DFT results

[r2SCAN meta-GGA] WRe2C2 (P6_3/mmc): theoretical density = 17.40 g/cm3, decomposition energy (negative if stable) = 26 meV/atom, cohesion energy = 7.75 eV/atom, total DOS at the Fermi energy = 0.23 per eV per atom
[r2SCAN meta-GGA] Ti2Ge (I4/mmm): theoretical density = 5.72 g/cm3, cohesion energy = 5.06 eV/atom, total DOS at the Fermi energy = 0.68 per eV per atom
[r2SCAN meta-GGA] CsCr3S3 (Fmmm): theoretical density = 3.75 g/cm3, decomposition energy (negative if stable) = 109 meV/atom, cohesion energy = 3.76 eV/atom, total DOS at the Fermi energy = 0.60 per eV per atom
[r2SCAN meta-GGA] KSr3Ta4O12 (P-6m2): theoretical density = 7.29 g/cm3, decomposition energy (negative if stable) = 179 meV/atom, cohesion energy = 6.57 eV/atom, total DOS at the Fermi energy = 0.07 per eV per atom
[r2SCAN meta-GGA] TaNb3N4 (P-6m2): theoretical density = 9.87 g/cm3, decomposition energy (negative if stable) = 9 meV/atom, cohesion energy = 7.14 eV/atom, total DOS at the Fermi energy = 0.05 per eV per atom
[r2SCAN+rVV10] TmScRh2Te2 (I-42d): theoretical density = 8.84 g/cm3, decomposition energy (negative if stable) = 4 meV/atom
[r2SCAN+rVV10] WAs2Te2 (R3m): theoretical density = 7.61 g/cm3, cohesion energy = 3.95 eV/atom
[r2SCAN meta-GGA] Mg2Ge3O8 (P6_3mc): theoretical density = 4.91 g/cm3, decomposition energy (negative if stable) = 55 meV/atom, cohesion energy = 5.08 eV/atom
[r2SCAN meta-GGA] VFeSb (F-43m): theoretical density = 7.98 g/cm3, cohesion energy = 4.07 eV/atom
[r2SCAN meta-GGA] W3MoAl4B4 (Imm2): theoretical density = 9.58 g/cm3, decomposition energy (negative if stable) = 6 meV/atom, cohesion energy = 6.08 eV/atom, total DOS at the Fermi energy = 0.19 per eV per atom
[r2SCAN+rVV10] YSnS2 (R-3m): theoretical density = 4.12 g/cm3, decomposition energy (negative if stable) = 214 meV/atom, cohesion energy = 4.92 eV/atom, total DOS at the Fermi energy = 0.17 per eV per atom
[r2SCAN meta-GGA] Ti3NbC2N2 (R-3m): theoretical density = 5.93 g/cm3, decomposition energy (negative if stable) = 21 meV/atom, cohesion energy = 7.04 eV/atom, total DOS at the Fermi energy = 0.37 per eV per atom
[r2SCAN meta-GGA] Cs4Ti3SiB4O16 (I-42m): theoretical density = 3.94 g/cm3, decomposition energy (negative if stable) = 72 meV/atom, cohesion energy = 6.02 eV/atom
[r2SCAN meta-GGA] Y2NbRu2 (Fdd2): theoretical density = 7.34 g/cm3, decomposition energy (negative if stable) = 62 meV/atom, cohesion energy = 5.73 eV/atom, total DOS at the Fermi energy = 0.92 per eV per atom
[r2SCAN meta-GGA] ZnBeTe2 (P-4m2): theoretical density = 5.36 g/cm3, decomposition energy (negative if stable) = 21 meV/atom, cohesion energy = 2.95 eV/atom
[r2SCAN meta-GGA] InP4N6 (C2/m): theoretical density = 3.08 g/cm3, decomposition energy (negative if stable) = 100 meV/atom, cohesion energy = 4.43 eV/atom